## GeAs2Te4 (R-3m), Rh incorporated on the Te sublattice (3-fold site), on 1 of 16 sublattice sites
TPSS results
remark: doubtful: it includes the strain energy of another functional's geometry
substitution energy: 0.0 eV

## Y3AsP2O12 (C222)
r2SCAN meta-GGA results
CBM effective mass: 0.69 mₑ